Simulation summary

| Crystal | Symmetry | Functional | Work function [eV] |
|---|---|---|---|
| Sb4Sc5Se (010) surface | Immm | DFT-r2SCAN | 3.89 |
| CV2 (01-11) surface | P-3m1 | DFT-PBEsol | 4.71 |
| N6ScTi4 (132) surface | Cmcm | DFT-r2SCAN | 2.65 |
| Pt2SnY (10-13) surface | P63/mmc | r²SCAN+rVV10 | 3.93 |